Calculated properties

We ran HSE06 on Se on the Mg site (site 1 of 2) in beta-MoMgO₄ (1 out of 8) and found that its average distance from the impurity site to the 6 nearest atoms is 2.394 Å and its relative variation of the volume per atom is 2.168 %. When Al₂GaIn₂As₅ in #44 is calculated with PBEsol, the calculated E_g^dir is 0.519 eV. When K substituting for Rb (next to 1 S and 5 Se) in Rb2Sb2SSe3 in P1 (1 in 8) is calculated with PET-MAD-S 1.6 (machine-learned potential), the substitution energy is -0.01 eV. We ran SOGGA on Sc₈P₂TeSeS₄ in #12 (remark: doubtful: it includes the strain energy of another functional's geometry) and found that its formation enthalpy is -1.68 eV/atom. We ran PBEsol on a neutral Rh-on-Co antisite defect in CoRhCaP₂ in #119 (25-atom supercell, referenced to the pure elements) and found that its energy of formation is -0.41 eV. We ran r2SCAN on the (110) face of ZnRhRuTi in #99 (thickness t = 4.3 Å) and found that its specific surface energy is 2.20 J m-2. We ran LDA on the (11-20) surface of Na2CdSTe in P3m1 (9.1 Å film) and found that its CBM depth below vacuum is 3.16 eV. When Ga on the In site (site 3 of 5) in Sn₃In₅Au₄ in #8 (1 out of 15) is calculated with PBEsol, the mean density of states in a window of roughly ±0.4 eV centred on E_F is 0.346 states/eV per atom. We ran MS-PBEl on InAsO₄ in #63 and found that its calculated maximum gap around the Fermi energy is 2.106 eV and its calculated energy gap between occupied and unoccupied states is 2.106 eV. When a neutral As-site vacancy (next to 4 Ga) in Ga₃InP₂As₂ in #25 (32-site supercell) is calculated with AM05 (remark: doubtful), the total spin moment per cell is 0.409 Bohr magnetons and the maximum local spin moment is 0.091 Bohr magnetons. When HfTl₂Cl₄IBr in #8 is calculated with vdW-DF-C09, the formation enthalpy is -1.70 eV/atom. We ran optB88-vdW on K substituting for Y in M-YTaO4 in C2/c (1 in 8) (remark: doubtful: it includes the strain energy of another functional's geometry) and found that its substitution energy is 10.26 eV.